Computed values

cubic gold dialuminide (AuAl<sub>2</sub>) (Fm-3m), free-standing (110) slab, 1.7 nm thick,, 8 atomic layers thick, [1-10] transport direction, T = 300 K / RPBE on rescaled r2SCAN geometries (remark: not checked against measurements) / ballistic conductance per width (Fermi level shifted by -0.2 eV) 14.6 G₀/nm / ballistic conductance per width (Fermi level shifted by -0.1 eV) 14.8 G₀/nm / ballistic conductance per width (Fermi level shifted by +0.1 eV) 14.7 G₀/nm / ballistic conductance per width (Fermi level shifted by +0.2 eV) 14.0 G₀/nm
gallium monoarsenide (GaAs), O–Mg defect pair (O<sub>As</sub>–Mg<sub>Ga</sub>), charge -2, Cs symmetry, local vibrational mode: the 2nd highest of 3, shared by the defect's O and Mg / HSE06 at r2SCAN's lattice / harmonic wavenumber (64-site cell, one k-point) 479 cm-1
Si-Br cleavage in Si(SiH<sub>3</sub>)<sub>3</sub>-Br by F⁻ (halogen-etched Si cluster model, aqueous), A-type (associative) path, +1 explicit H2O, 1 M etchant / ωB97M-V/SMD//B3LYP-D4 (remark: this method missed its lab check; the change with temperature is unreliable; rough, as its top isn't a saddle; with so few waters the barrier may be far off) / Gibbs energy barrier at 80 °C (largest rise from the reactants or any minimum reached first) 28.6 kJ/mol / log10 of the Eyring rate per bond in s⁻¹ (80 °C, 1 mol/L of etchant) 8.6
normal spinel magnesium aluminium oxide, K dopant on an Al site (K<sub>Al</sub>), Δμ<sub>i</sub> = 0 for all elements, relative to the elemental phases / rev-vdW-DF2 with HSE06 band edges (remark: not converged with the cell's size; not checked against measurements) / formation energy with Fermi level in mid gap 8.10 eV / most stable charge with Fermi level in mid gap -2 e